Within DFT-PBE, La2ScFeO6 (P-6m2) (remark: not the ground state) is found to have a ρ of 5.313 g cm⁻³, an average nearest-neighbor distance of 2.083 angstrom, a unit-cell edge length a of 3.815 angstrom, a lattice constant c of 11.77 angstrom and a ⟨d⟩ from the Fe site to its 2 NNs of 1.839 angstrom.
Within DFT-r2SCAN, BeLa2Sb2Te (P-6m2) (at 1.5 GPa) is found to have an orientationally averaged effective hole mass (harmonic average) of 0.455 m0.
CSi7 (R3) (+0.8% (0001) biaxial strain) was studied in DFT-PBEsol, where its V/N equals 15.7 A^3/atom.
AgCuCr3O7 (Fmmm) was studied in PBE+U, where its maximum local spin moment equals 2.690 μB.